Calculated properties

* fluorinated (-111)-oriented slab of monoclinic ZrO2 with 18.0 × 10¹⁴ fluorine atoms per cm², reaction Zr* + 4 F* + Zn(C2H5)2(g) → Zr vacancy + ZrF3(C2H5)(g) + ZnF(C2H5)(g) at a top Zr atom (originally bonded to 6 F; already out on the surface, 6.4 Å from its lattice site), reconstructed surface, 1.33 nm² cell: HSE06-D3(BJ)//r²SCAN+rVV10 (remark: r2SCAN+rVV10 missed its lab check on which materials etch; the surface has many rebuilt forms, and lower ones may exist; the surface is metastable, as it has a lower form) overall reaction energy per atom removed 3.57 eV
* pristine W(110), C atom (bonded to H, 2 C and Ru; C-C 1.44 to 1.47 Å, C-Ru 2.24 Å) of intact adsorbed (benzene)(1,3-cyclohexadiene)ruthenium, adsorption density 0.88 nm⁻²: r²SCAN ΔSCF on r²SCAN+rVV10 geometries (remark: its lab check passed, but had no case like this; partly dissociated, with a bond stretched by over 18%) core-level C 1s binding energy (from the Fermi level, calibrated to one measured line) 284.34 eV
* silicon (Si) in Fd-3m, cubic, interstitial As at the Lomer edge dislocation, Burgers vector 1/2⟨110⟩, line along ⟨110⟩, glide plane (001), core structure: 5/7 ring, one defect per 15.4 Å of line: HSE06 on r²SCAN geometries (remark: not checked against measurements; the crystal between the cell's cores is strongly sheared) most stable charge state (at the core, Fermi level at mid-gap) -1 e, most stable charge state (in the bulk, Fermi level at mid-gap) 0.00 e, transition level above the bulk valence band (0/-1, at the core) 0.48 eV, transition level above the bulk valence band (+3/0, in the bulk) 0.36 eV, transition level above the bulk valence band (0/-1, in the bulk) 0.81 eV
* amorphous Ga2O3, O atom (bonded to 3 Ga; 3.63 Å from the defect) at interstitial H (charge -1; as a hydroxyl; nearest metals Ga at 2.5 Å, Ga at 2.5 Å, Ga at 2.8 Å, Ga at 2.9 Å and Ga at 3.1 Å): r2SCAN (remark: such values missed their lab check; a learned potential made the glass; metals trap two of the electrons) quadrupole coupling C_Q of ¹⁷O 5.60 MHz, field-gradient asymmetry η 0.09
* Ru(0001), with a quarter layer of O in hcp hollows (2×2), F atom (bonded to Ta; one of 4 alike) of intact adsorbed TaF5, coverage 0.99 per nm²: r²SCAN ΔSCF on r²SCAN+rVV10 geometries (remark: not checked against measurements) core-level F 1s binding-energy shift (relative to F bonded to Ta in gaseous TaF5, a mean over 5 such atoms, after adding the adsorbate-free surface's work function) -3.33 eV, initial-state part of the F 1s shift (relative to F bonded to Ta in gaseous TaF5, a mean over 5 such atoms, after adding the adsorbate-free surface's work function) -0.99 eV, final-state (screening) part of the F 1s shift (relative to F bonded to Ta in gaseous TaF5, a mean over 5 such atoms, after adding the adsorbate-free surface's work function) -2.34 eV
* 4-layer GaS in the AbbA-BaaB-AbbA-BaaB stacking order, stacking notation starts at the bottom, capitals mark anions: r²SCAN+rVV10 (remark: not checked against measurements) valence band maximum relative to the vacuum above (at 0.07 of the way from Γ to K) -5.978 eV, share of the valence band maximum on layer 1 from the bottom 13 %, share of the valence band maximum on layer 2 from the bottom 37 %, share of the valence band maximum on layer 3 from the bottom 37 %, share of the valence band maximum on layer 4 from the bottom 13 %, conduction band minimum relative to the vacuum above (at M) -3.914 eV
* B3 aluminum phosphide, boron in an interstitial position, charge state +1, free-carrier scattering neglected, defect concentration 1 × 10²⁰ cm⁻³: r²SCAN + T-matrix and Boltzmann transport (remark: this method missed its lab check on dopants that give free carriers; the defect's scattering is probably a little low) mean phonon-defect scattering rate from the force-constant change alone (1 THz) 0.32 ns⁻¹, mean phonon-defect scattering rate from the force-constant change alone (1.5 THz) 2.3 ns⁻¹, mean phonon-defect scattering rate from the force-constant change alone (2 THz) 14 ns⁻¹, mean phonon-defect scattering rate from the force-constant change alone (3 THz) 180 ns⁻¹, mean phonon-defect scattering rate from the force-constant change alone (4 THz) 96 ns⁻¹, mean phonon-defect scattering rate from the force-constant change alone (6 THz) 71 ns⁻¹
* hydroxylated α-cristobalite SiO2(101) (single silanols, 4.9 OH/nm²), reaction O-GaEt2* + H2O2 → O-GaEt(OEt)* + H2O (oxidant's insertion; following O-H* + GaEt3 → O-GaEt2* + C2H6; the grafted Ga is bonded to one O and one OH of the surface), simulation cell of area 1.63 nm²: RPBE//r²SCAN+rVV10 (remark: not checked against measurements; a higher saddle may lie on the way; the saddle covers only a later part of the step; the saddle covers only part of the step) reverse barrier (from the adsorbed products) 0.15 eV
* a (101) superlattice of rutile TiO2 and ZrO2, 3 and 1 cation planes in turn, stress-free, space group P21/c: HSE06 on r²SCAN+rVV10 geometries (remark: not checked against measurements; the rutile cell can't hold a distortion that may lower it) theoretical band gap 3.60 eV
* monoclinic ZrO2 in P21/c, Ru on Zr's site, charge -3, spin 1/2, about C1 symmetry, nucleus: Zr with 7 O at 2.01 to 2.30 Å and 1 Ru at 2.79 Å, 2.79 Å from the atom with the most spin: r²SCAN on HSE06 geometries (remark: this charge is never the stable one) net spin on the atom (in its Voronoi cell) -0.020 electrons
* organosilicate glass (SiCOH) with CH3/Si = 1 (Si22C22O33H66 model), reaction Si-O + CH3OH → Si-OCH3 + H-O of one molecule with one Si-O bond, for a single Si–O bond of 1.63 Å chosen as representative, the attacked Si having 3 O and 1 C nearest neighbours and the leaving O having 2 Si subtending 148°, molecule adjacent prior to reaction: r²SCAN+rVV10 (remark: the glass is a bond-switching model) Bader charge of the attacked Si 3.15 e, Bader charge of the leaving O -1.65 e, Bader charge of the molecule's O -1.19 e, Bader charge of the transferred H 0.63 e
* one Bi adatom at the triangular-microfaceted B step of the Pd(111) surface: transition-state theory on r²SCAN+rVV10 with PBEsol's prefactor (remark: this method missed its lab check on barriers; the slab's magnetism may be an artefact) rate per path of hopping on the terrace (25 °C) 1.5e+10 s⁻¹, rate per path of hopping on the terrace (100 °C) 3.7e+10 s⁻¹
* β-Si3N4(10-10) with 4.5 NH2 and 4.5 NH per nm², etch step (*N)3Si(NH2) + HF(g) + H2O(g) → (*N)3SiF + H2O(g) + NH3(g) (HF replacing NH2, with H2O as the proton's relay), 1.32 nm² cell: rev-vdW-DF2//r²SCAN+rVV10 (remark: r2SCAN+rVV10 missed its lab check on barriers; a better way to the gas may need less) overall barrier (largest rise from any state to a later one, desorption included) 1.06 eV
* baddeleyite-type hafnia, barium-for-hafnium substitution neighboring a sulfur-for-oxygen substitution, charge +2, on the O site with 3 Hf at 2.04 to 2.14 Å, atom: O with 1 S at 1.65 Å, 2 Hf at 2.13 to 2.31 Å and 1 Ba at 2.57 Å, 1.6 Å from the defect: PBEsol ΔSCF on r²SCAN geometries (remark: such values missed their lab check) core-level O 1s binding-energy shift (relative to the same site in the perfect crystal) 2.12 eV, core-level O 1s binding-energy shift (relative to the mean over O's sites in the perfect crystal) 1.88 eV
* amorphous Al2O3 with 7.2 OH per nm², N atom (bonded to 2 C and Hf; one of 3 alike) of intact adsorbed Hf(NEtMe)4, coverage 0.45 per nm²: HSE06 ΔSCF on r²SCAN+rVV10 geometries (remark: its lab check passed, but had no case like this; one small patch, and a learned potential made the glass; the surface is metastable, as it has a lower form; at best metastable, as a reacted form is lower) core-level N 1s binding energy (from the vacuum level of the adsorbate-free surface, calibrated to one measured line) 402.92 eV
* Rh(CH2CHCH2)3 adsorbed on Rh(211) precovered with 2.2 CH2CHCH2 per nm², 1.78 nm² cell: optB88-vdW//rev-vdW-DF2 (remark: the same calculation in rev-vdW-DF2 missed its lab check on clean surfaces) adsorption energy (negative if bound) -2.03 eV